Simulation summary

We ran DFT (PBEsol) on Mo2Nb (Cmcm, No. 63) and found that its DOS within ~0.2 eV of EF is 0.514 states/eV per atom, its Hill-averaged shear modulus GH is 104.5 GPa, its aggregate Young's modulus Y (VRH) is 274.7 GPa, its Hill-averaged Poisson ratio is 0.315, its speed of sound (longitudinal, polycrystalline) is 6.260 km s⁻¹ and its speed of sound (shear waves, polycrystal) is 3.255 km s⁻¹.
When HfMoS3Te (P3m1, No. 156) (at 1 GPa) is calculated with HSE12s, the DOS within ~0.2 eV of EF is 0.404 states/eV per atom.
When GaSi2Y (P4/mmm, No. 123) (on the lattice of YGaAl2) is calculated with DFT-LDA, the DOS within ~0.2 eV of EF is 0.377 states/eV per atom.
We ran r2SCAN meta-GGA on W5Ag (Cmmm) (+2% biaxial strain in the (001) plane, other dimensions held) and found that its DOS within ~0.2 eV of EF is 0.831 states/eV per atom, its E(ε) − E(0) is 24.32 meV/atom and its average in-plane stress (tensile positive) is 11.36 GPa.